Calculated properties

PET-OMat-S (machine-learned potential) gives a free-standing 2D crystal of PbIBr (remark: doubtful: the cell and its end members may not have kept one structure) a ΔE_mix vs. isostructural 2D PbI2 and 2D PbBr2 of 2.164 meV atom⁻¹.